DFT results

According to r2SCAN meta-GGA, hydrogen at an interstitial site (H$_{\mathrm{i}}$) in Cu$_6$ZnGe [P$\bar{6}$m2] has a binding energy of a single interstitial H atom of -0.60 eV, an effective volume of one added hydrogen atom of 3.2 Å^3 and a change in total magnetization of the cell upon insertion of one H atom of 0.00 μB.

At the r2SCAN+rVV10 level, Sc$_5$As$_2$Se [Pnma] shows a mass density of 4.85 g/cm^3, an energy relative to the most stable decomposition products of 24 meV/atom, an energy of cohesion of 5.03 eV/atom and an electronic DOS g(E$_F$) of 0.64 per eV per atom.

At the r2SCAN+rVV10 level, Sr$_2$AlNbO$_6$ (strontium aluminum niobate) [Fm$\bar{3}$m] shows an average volume per atom of 12 Å³ per atom.

According to RPBE, the (001) surface of Ti$_2$AlSb$_3$ [P$\bar{4}$m2] has a DFT (RPBE) adsorption energy for Cl* of -0.396 eV.

At the r2SCAN+rVV10 level, CaMg$_4$Zn$_2$ [Cmmm] shows a compression modulus of 43 GPa.

According to r2SCAN meta-GGA, a neutral vacant chromium site (Va$_{\mathrm{Cr}}$) in Rh$_2$CrIn [Fm$\bar{3}$m] (Cr-rich) has a defect formation enthalpy ΔH$_f$ of 1.4 eV.

At the r2SCAN meta-GGA level, ordered Mg$_{0.5}$Zn$_{0.5}$S [I$\bar{4}$2d] shows a magnetic moment of 0.0 μ_B/atom.

According to r2SCAN meta-GGA, CsCu$_3$S$_2$ [C2/m] has a mass density of 5.47 g/cm^3, an energy relative to the most stable decomposition products of 51 meV/atom and an energy of cohesion of 3.61 eV/atom.

At the r2SCAN meta-GGA level, Fe$_2$VSe$_3$ [P2$_1$/m] shows a magnetic moment of 0.0 μ_B/atom.

At the r2SCAN+rVV10 level, ZnInON [Pca2$_1$] shows a mass density of 6.44 g/cm^3, an energy relative to the most stable decomposition products of 33 meV/atom and an energy of cohesion of 3.87 eV/atom.

According to r2SCAN meta-GGA, the (310) surface plane of Ho3PbN [Pm-3m, #221] has a specific surface energy of 1.1 J m-2.

At the HSEsol level, ordered Cu$_3$Ta$_{0.25}$Nb$_{0.75}$Te$_4$ [I$\bar{4}$3m] shows a calculated E$_g$ of 1.6 eV.

According to r2SCAN meta-GGA, the (21-30) surface of SrPd3Zn2 [P6/mmm] has a work function Φ of 3.4 eV.

According to r2SCAN meta-GGA, Hf$_4$ZrN$_4$ [I4/m] has a mass density of 12.24 g/cm^3, an energy relative to the most stable decomposition products of 46 meV/atom, an energy of cohesion of 7.31 eV/atom and an electronic DOS g(E$_F$) of 0.42 per eV per atom.

According to r2SCAN meta-GGA, the (110) surface of Ba$_{12}$PtAu$_6$ [Im$\bar{3}$] has a specific surface energy of 0.3 J m-2.

At the r2SCAN, averaged at 300 K, over all directions level, ordered Mg$_{0.8}$Zn$_{0.2}$O [I4/m] shows a mean hole effective mass m$_h$* of 2.26 m0.